Computed values

[r2SCAN molecular dynamics] uncovered W(110) substrate, one impact of a neutral 15 eV Ar atom, incidence along the surface normal, impact parameter 0.87 Å with respect to first-layer W and 0.84 Å with respect to W at 2.1 Å depth, surface temperature 0 K, depth counted downward from the top host atom (remark: one trajectory, not a mean): projectile nearest-neighbour distance after 1.3 fs = 4.28 angstrom, projectile nearest-neighbour distance after 8.9 fs = 3.65 angstrom, projectile nearest-neighbour distance after 16.6 fs = 3.02 angstrom, projectile nearest-neighbour distance after 24.4 fs = 2.40 angstrom, projectile nearest-neighbour distance after 32.9 fs = 1.84 angstrom, projectile nearest-neighbour distance after 37 fs = 1.72 angstrom
[r2SCAN molecular dynamics] uncovered Pt(111) substrate, one impact of a neutral 6.8 eV Xe atom, target at 0 K, bombarded at 45° to the normal, line of incidence 1.61 and 0.84 Å from two Pt atoms in the top surface plane, depth zero at the highest host atom, negative on the vacuum side (remark: one trajectory, not a mean): projectile nearest-neighbour distance after 135.5 fs = 2.62 angstrom, projectile nearest-neighbour distance after 186.9 fs = 2.75 angstrom, projectile nearest-neighbour distance after 236.4 fs = 3.36 angstrom, projectile nearest-neighbour distance after 310.3 fs = 4.17 angstrom, projectile nearest-neighbour distance after 359.8 fs = 4.63 angstrom
[r2SCAN molecular dynamics] F-Si(100)(2×1) with one Si-F bond on each dimer atom, one impact of a neutral 15 eV Ar atom, incident along the normal, aimed at a point 0.1 Å from the highest Si atom, on a line that passes 0.59 Å from F 1.5 Å above the top and 0.10 Å from Si at the top, slab at 0 K, depths below the host's highest atom, negative above it (remark: one trajectory, not a mean): projectile nearest-neighbour distance after 1.3 fs = 3.25 angstrom, projectile nearest-neighbour distance after 8.9 fs = 2.61 angstrom, projectile nearest-neighbour distance after 16.7 fs = 2.02 angstrom, projectile nearest-neighbour distance after 23.7 fs = 1.72 angstrom, projectile nearest-neighbour distance after 25.8 fs = 1.73 angstrom, projectile nearest-neighbour distance after 40.1 fs = 2.66 angstrom
[r2SCAN molecular dynamics] monoclinic-phase HfO2(-111) without adsorbates, one impact of a neutral 5 eV F atom, incident along the normal, aimed at a point 0.1 Å from the highest Hf atom, on a line that passes 1.69 Å from O at the top and 0.10 Å from Hf 0.9 Å below the top, slab at 0 K, depths below the host's highest atom, negative above it (remark: one trajectory, not a mean): projectile nearest-neighbour distance after 49.2 fs = 2.35 angstrom, projectile nearest-neighbour distance after 60.7 fs = 2.73 angstrom, projectile nearest-neighbour distance after 74.4 fs = 3.22 angstrom
[r2SCAN molecular dynamics] graphite(0001), one impact of a neutral 48 eV Ar atom, incident along the normal, aimed at a point 0.1 Å from the highest C atom, on a line that passes 0.10 Å from C at the top and 1.36 Å from C at the top, slab at 0 K, depths below the host's highest atom, negative above it (remark: one trajectory, not a mean): projectile nearest-neighbour distance after 39.2 fs = 2.38 angstrom, projectile nearest-neighbour distance after 75 fs = 2.38 angstrom, projectile nearest-neighbour distance after 88.9 fs = 2.74 angstrom, projectile nearest-neighbour distance after 102.8 fs = 2.79 angstrom, projectile nearest-neighbour distance after 128.6 fs = 3.54 angstrom, projectile nearest-neighbour distance after 140.9 fs = 3.87 angstrom